Calculated properties

Formula	Space group	System	Method	Surface formation energy [J m-2]
Ru3NiAl6(010) surface	#38	6.5 Å thick	r2SCAN	1.92